DFT results

crystal & space group & system & method & remark & result \\
\hline
Pt3Ti2CuAl6 & Cmmm & - & EAM (force field) & doubtful: it relaxed to a cell whose proportions differ from the given one's by over 8% & lowest zone-center optical phonon frequency (negative if imaginary) 58.48 cm^-1 \\
Pb2Zn2STe3 & C2/m & - & MACE-MPA-0 (machine-learned potential) & - & V/N 32.0 Å³/atom \\
FeIrPt6 & I4/mmm & -1% (001) biaxial strain & PBEsol+DMFT & - & maximum long-time d-shell magnetic moment in the paramagnetic phase 2.831 Bohr magnetons; maximum instantaneous local moment of a d shell 3.006 Bohr magnetons \\
Fe4AlSi3 & P4/mmm & - & PBEsol+DMFT & - & calculated band gap 0.00 eV \\
RuCu3Ga5 & I-4m2 & under 20 GPa pressure & rMS-RPBEl & - & V/N 13.7 Å³/atom \\
Y4PdAl3 & Pmm2 & - & LDA & - & calculated band gap 0.00 eV \\
TiCoSi & F-43m & - & SevenNet-l3i5 (machine-learned potential) & - & lowest zone-center optical phonon frequency (negative if imaginary) 265.4 cm^-1 \\
Zr2Ni2GeSb & I-42d & - & SOGGA11 & doubtful: it includes the strain energy of another functional's geometry & formation energy per atom -0.83 eV/atom \\